Simulation summary

Calculations on the (21-30) surface of BaPd4Ga6 (P-6m2) with r2SCAN yield a surface energy γ of 0.9 J m-2.
With r2SCAN, we obtain for the α-quartz-type GaAsO<sub>4</sub>(01-12) surface (P3<sub>1</sub>21, No. 152) a surface energy γ of 0.8 J m-2.
Calculations on the Li<sub>3</sub>AgS<sub>2</sub>(011) surface (Ibam, No. 72) with r2SCAN yield a surface energy γ of 0.6 J m-2.
With r2SCAN, we obtain for the (100) surface of Zn2HfO4 (P4122) a surface energy γ of 1.0 J m-2.
With r2SCAN, we obtain for the L10 FePd(201) surface (P4/mmm, No. 123) a surface energy γ of 1.9 J m-2.
With r²SCAN+rVV10, we obtain for the cotunnite-type BaI<sub>2</sub>(012) surface a surface energy γ of 0.3 J m-2.
With r2SCAN, we obtain for the RbErZnSe<sub>3</sub>(011) surface (Cmcm, No. 63) a surface energy γ of 0.4 J m-2.
With r2SCAN, we obtain for the Sc<sub>4</sub>AsS<sub>3</sub>(100) surface (I4/mmm, No. 139) a surface energy γ of 0.6 J m-2.
Calculations on the CaMg<sub>4</sub>Ir(041) surface (Cmcm, No. 63) with r2SCAN yield a surface energy γ of 0.8 J m-2.
Calculations on the Rb<sub>2</sub>KAlF<sub>6</sub>(100) surface (Fm-3m, No. 225) with r2SCAN yield a surface energy γ of 0.5 J m-2.
Calculations on the RbHg<sub>2</sub>In<sub>4</sub>(321) surface (I4/mmm, No. 139) with r²SCAN+rVV10 yield a surface energy γ of 0.3 J m-2.
Calculations on the Zr<sub>3</sub>SnO<sub>8</sub>(101) surface (P2, No. 3) with r2SCAN yield a surface energy γ of 2.0 J m-2.
Calculations on the BaZr<sub>2</sub>O<sub>5</sub>(100) surface (Pnma, No. 62) with r2SCAN yield a surface energy γ of 0.8 J m-2.
Calculations on the (103) surface of VFe4Co (P4/mmm) with r2SCAN yield a surface energy γ of 2.6 J m-2.
Calculations on the Fe<sub>3</sub>Ni<sub>2</sub>(12-35) surface (R-3m, No. 166) with r2SCAN yield a surface energy γ of 2.4 J m-2.
With r²SCAN+rVV10, we obtain for the Hg<sub>3</sub>In<sub>4</sub>S(100) surface (Cmmm, No. 65) a surface energy γ of 0.6 J m-2.